Computed values

Ti2WTa3C6 (P-1, No. 2), neutral V(Ti) defect, 24-atom cell, from the pure elements by PET-OMat-S (machine-learned potential) => defect formation enthalpy ΔHf 5.14 eV
BaAlGe (P-6m2), neutral Ba vacancy, 24-atom cell, from the pure elements by PET-MAD-S 1.6 (machine-learned potential) => defect formation enthalpy ΔHf 2.67 eV